Computed values

At the r2SCAN level, triclinic Y5Lu3O12 (P1, no. 1) (remark: signs depend on the cell's orientation) shows a NLO coefficient d11 of 0.17 pm/V, a NLO coefficient d12 of -0.12 pm/V, a NLO coefficient d23 of -0.12 pm/V, a NLO coefficient d22 of 0.11 pm/V, a NLO coefficient d13 of -0.04 pm/V and a NLO coefficient d16 of -0.03 pm/V.
According to r2SCAN + spin-orbit coupling, MgSnN2 (I-42d) has a ratio of a-axis electrical conductivity to relaxation time at 900 K without doping of 0.0011 ×10¹⁸ per Ω m s and an intrinsic electrical conductivity in the c direction divided by the relaxation time at 900 K of 0.0012 ×10¹⁸ per Ω m s.
At the r2SCAN level, Ag3P11 (Cm) shows an rms vibrational amplitude of silver along a single axis at T = 298 K of 0.126 Å and an rms vibrational amplitude of phosphorus along a single axis at T = 298 K of 0.090 Å.
According to r2SCAN + spin-orbit coupling, electrons in Sr2SeS (P4/mmm) has a Seebeck coefficient (1e+18 cm⁻³ doping, 900 K) of -637 uV/K, a Seebeck coefficient (1e+19 cm⁻³ doping, 900 K) of -439 uV/K, a Seebeck coefficient (1e+20 cm⁻³ doping, 900 K) of -246 uV/K and a Seebeck coefficient (1e+21 cm⁻³ doping, 900 K) of -88 uV/K.